| crystal | symmetry | theory | remark | alloy formation enthalpy from the Cm parent compounds BaAg$_{2}$SiS$_{3}$Se and BaAg$_{2}$SiTe$_{3}$Se [meV per atom] |
|---|---|---|---|---|
| BaAg$_{2}$SiTe$_{2}$SSe | #8 | DFT-r2SCAN | doubtful: the cell and its end members may not have kept one structure | 13.43 |